{"formula": "La2Ti2O5Se2", "sg": "I4/mmm", "xc": "DFT (PBEsol)", "formation enthalpy [eV per atom]": -2.92}